{"compound": "beta-Si3N4", "system": "silicon-on-nitrogen antisite adjacent to a nitrogen-site vacancy, first N site 3-coordinate by Si, mean 1.74 Å, second N site 3-coordinate by Si, mean 1.74 Å, spin-only moments 0 μB (charge 0) and 1 μB (charge -1), charge 0 in a higher-lying local minimum", "method": "DD-r2SCAN", "remark": "one charge is never the lowest (negative U); such values missed their lab check", "vertical emission energy if radiative (electron capture at charge 0) [eV]": 2.77, "vertical photoionization energy (electron release from charge -1) [eV]": 4.31, "vertical emission energy if radiative (hole capture at charge -1) [eV]": 2.64, "vertical photoionization energy (hole release from charge 0) [eV]": 4.18}
{"compound": "monoclinic HfO2", "system": "sodium substitutional on hafnium, μ_tot(q = -2) = 1 μB, μ_tot(q = -3) = 0 μB", "method": "HISS", "remark": "one charge is never the lowest (negative U); the host also self-traps holes; such values missed their lab check", "vertical emission energy if radiative (hole capture at charge -3) [eV]": 0.40, "vertical photoionization energy (hole release from charge -2) [eV]": 3.69}